DFT results

* shorted thin-film capacitor of wurtzite-structured ZnO(0001) with O-terminated IrO2(101) as top and bottom electrodes, 8 cation planes thick, rutile IrO2 strained to fit the film, abrupt single-domain model: r²SCAN+rVV10 (remark: not checked against measurements; sensitive to spin; a band edge is near the Fermi level in r2SCAN+rVV10, so carriers may spill into the film) electric displacement D at the film center 80.6 μC cm⁻²
* zero-bias MIM junction of FE Hf0.5Zr0.5O2(111) (Pca2_1) with Ru(0001) on both sides, 6 cation planes thick, ordered alloy, hcp Ru strained to fit the film, abrupt single-domain model, polarization counted from cubic fluorite, with V in place of all the outermost cations and 1/2 O added for each outermost cation at its top interface, polarized away from the top interface: r²SCAN+rVV10 (remark: not checked against measurements; sensitive to spin) electric displacement D at the film center 30.7 μC cm⁻²